At the DFT-r2SCAN level, InScZn2 in Amm2 shows a Drude plasma frequency of 4.61 eV, a root-mean-square Fermi velocity of 6.77 ×10⁵ m/s, a resistivity–mean free path product (ρλ) of 16.3 ×10⁻¹⁶ Ω m², an ω_p,min of 3.91 eV, a maximum plasma frequency of 5.32 eV and a figure of merit ρλ along the optimal transport axis of 13.1 ×10⁻¹⁶ Ω m².

According to DFT-r2SCAN, Mn3S8V in P63mc has a Drude plasma frequency of 0.91 eV, a root-mean-square Fermi velocity of 1.43 ×10⁵ m/s, a resistivity–mean free path product (ρλ) of 91.8 ×10⁻¹⁶ Ω m², an ω_p,min of 0.84 eV, a maximum plasma frequency of 1.05 eV and a figure of merit ρλ along the optimal transport axis of 71.8 ×10⁻¹⁶ Ω m².